First-principles data

Compound	Symmetry	System	Method	Remark	Result
hydrogen-passivated Si(100)-2×1 surface with a single H on every dimer atom	-	O atom (in H2O, which has no bond to the surface; bonded to 2 H; donating an H bond to O) of reacted H2O2 (split into O (on Si) and H2O (with no bond to the surface)), coverage 0.85 per nm²	r2SCAN+rVV10	other products may be lower	shortest bond length O-H 0.96 Å; longest bond length O-H 0.97 Å; hydrogen-bond length from H to its acceptor (donated to O) 1.96 Å; height above the adsorbate-free surface's top heavy atom 2.7 Å
a-InGaZnO4 at a low density of 5.24 g/cm³	-	In atom (with a share of the trapped electrons; neighbours O at 2.27, 2.41 and 2.46 Å; nearest metal Ga at 3.30 Å; 2.51 Å from the defect) at interstitial H (charge -1; as a hydroxyl; nearest metals Zn at 2.5 Å, In at 2.5 Å, In at 2.6 Å, Zn at 2.6 Å and In at 3.6 Å)	DFT (r2SCAN)	a learned potential made the glass; metals trap two of the electrons, and in HSE06 such forms are almost never as stable as charge +1; includes a lasting rearrangement of the glass	gain of s electrons in the atom's sphere (relative to the same atom without the defect) 0.42
gas-phase dissociative electron attachment e⁻ + SeH(NMe2) → SeH⁻ + NMe2	-	-	B2GP-PLYP-D3(BJ)//ωB97X-D3(BJ)	not checked against measurements	thermochemical threshold energy at 0 K -0.06 eV
monoclinic HfO2	P21/c	Zr on Hf's site next to a vacancy of O, on the O site with 4 Hf neighbours at a mean 2.20 Å, net spin 0 μB at charge 0 and 1 μB at charge -1	DFT (r2SCAN)	-	mass-weighted displacement ΔQ between the charge states (0/-1) 1.92 amu^½ Å; largest displacement of an atom between the charge states (0/-1) 0.11 Å